Sc2NiPt [P4/mmm] was studied in r2SCAN, where its resistivity × MFP, worst axis equals 8.21 ×10⁻¹⁶ Ω m². Ca6IrAg5 [Cmmm, No. 65] was studied in r2SCAN, where its small-sphere absorption in water over the 400–700 nm range equals 38 μm²/μm³ and its small-sphere absorption in water over the 700–1350 nm range equals 5.7 μm²/μm³.